Simulation summary

When an O atom (bonded to 2 In and 2 Zn at 2.00 to 2.26 Å) in amorphous InGaZnO4 of low density (5.24 g/cm³) (defect-free, quenched sample 2) is calculated with r2SCAN with semicore states (remark: such values missed their lab check; a learned potential made the glass), the nuclear quadrupole coupling constant C_Q of ¹⁷O is -3.46 MHz.